First-principles data

Crystal	Space group	Case	Functional	ΔE vs. the undeformed cell [meV atom⁻¹]	Mean biaxial stress (tension positive) [GPa]
Pb4SSe2Te	P2/m, #10	+1.6% biaxial strain in the (001) plane	BEEF-vdW	3.088	0.984